Computed values

According to HSE06 ΔSCF on r2SCAN+rVV10 geometries, a Si atom (in a molecule with no bond to the surface; bonded to 3 O and C) of intact adsorbed SiPh(OMe)3 on α-cristobalite SiO2(101) with 4.9 single silanols per nm² (coverage 0.61 per nm²) (remark: its lab check passed, but had no case like this) has a core-level Si 2p3/2 binding energy (from the vacuum level of the adsorbate-free surface, calibrated to one measured line) of 108.10 eV and a core-level Si 2p3/2 binding-energy shift (relative to the substrate's own line) of -0.60 eV.

At the RPBE ΔSCF on r2SCAN+rVV10 geometries level, a Si atom (bonded to H and 3 Cl, and to N of the surface) of intact adsorbed SiHCl3 on bare TiN(100) (coverage 0.86 per nm²) (remark: its lab check passed, but had no case like this; at best metastable, as a reacted form is lower) shows a core-level Si 2p3/2 binding energy (from the Fermi level, calibrated to one measured line) of 101.79 eV.

At the r2SCAN ΔSCF on r2SCAN+rVV10 geometries level, a Si atom (bonded to 3 H and N; one of 2 alike) of intact adsorbed trisilylamine on non-crystalline InGaZnO₄ carrying 6.9 OH per nm² of surface (areal coverage of 0.86 per square nanometer) (remark: its lab check passed, but had no case like this; one small patch, and a learned potential made the glass; the surface is metastable, as it has a lower form; at best metastable, as a reacted form is lower) shows a core-level Si 2p3/2 binding energy (from the vacuum level of the adsorbate-free surface, calibrated to one measured line) of 105.87 eV.

At the r2SCAN ΔSCF on r2SCAN+rVV10 geometries level, a surface Si atom (bonded to 3 N, and to O of the adsorbate; 0.6 Å below the adsorbate-free surface's top heavy atom) beside adsorbed atomic O on bare β-Si3N4(0001) (coverage 0.67 per nm²) (remark: its lab check passed, but had no case like this; the surface is metastable, as it has a lower form; a bond of the surface opens) shows a core-level Si 2p3/2 binding energy (from the vacuum level of the adsorbate-free surface, calibrated to one measured line) of 108.22 eV, a core-level Si 2p3/2 binding-energy shift (relative to the substrate's own line) of 1.41 eV, an initial-state part of the Si 2p3/2 shift (relative to the substrate's own line) of 1.47 eV and a final-state (screening) part of the Si 2p3/2 shift (relative to the substrate's own line) of -0.06 eV.

At the r2SCAN ΔSCF on r2SCAN+rVV10 geometries level, a Si atom (in C3H9Si; bonded to 3 C, and to Ir of the surface) of the adsorbed product of the step SiHMe3 → SiMe3* + H* on bare (111)-oriented iridium surface (areal coverage of 0.98 per square nanometer) (remark: its lab check passed, but had no case like this; the product may have lower forms) shows a core-level Si 2p3/2 binding energy (from the Fermi level, calibrated to one measured line) of 98.80 eV.

According to HSE06 ΔSCF on r2SCAN+rVV10 geometries, a surface Si atom (bonded to H and 2 Si, and to O of the adsorbate; 0.1 Å above the adsorbate-free surface's top heavy atom) beside reacted SO2 (inserted into a surface Si-Si bond) on H-covered Si(100)-p(2×1) with all dimers doubly occupied (one H per dimer Si) (areal coverage of 0.85 per square nanometer) (remark: its lab check passed, but had no case like this; other products may be lower) has a core-level Si 2p3/2 binding energy (from the vacuum level of the adsorbate-free surface, calibrated to one measured line) of 105.08 eV and a core-level Si 2p3/2 binding-energy shift (relative to the substrate's own line) of 1.17 eV.

According to r2SCAN ΔSCF on r2SCAN+rVV10 geometries, a Si atom (in C6H18N3Si; bonded to 3 N, and to 3 Co of the surface) of reacted SiH(NMe2)3 (split into C6H18N3Si (on Co) and H (on Co)) on bare Co(0001) (coverage 1.19 per nm²) (remark: its lab check passed, but had no case like this; other products may be lower) has a core-level Si 2p3/2 binding energy (from the Fermi level, calibrated to one measured line) of 100.61 eV.

According to PBEsol ΔSCF on r2SCAN+rVV10 geometries, a surface Si atom (bonded to 3 Si and 4 Ti, and to C of the adsorbate; 0.2 Å above the adsorbate-free surface's top heavy atom) beside intact adsorbed acetylacetone (enol) on clean C54-TiSi₂(001) slab (areal coverage of 0.64 per square nanometer) (remark: its lab check passed, but had no case like this; the thin slab distorts; the surface is metastable, as it has a lower form) has a core-level Si 2p3/2 binding energy (from the Fermi level, calibrated to one measured line) of 99.57 eV and a core-level Si 2p3/2 binding-energy shift (relative to the substrate's own line) of 0.41 eV.